Computed values

Calculations on Br6Cs2Mn [No. 225] with PBEsol+DMFT yield a max. long-lived d moment (PM state) of 3.442 Bohr magnetons and a largest equal-time local magnetic moment of any d shell of 3.642 Bohr magnetons.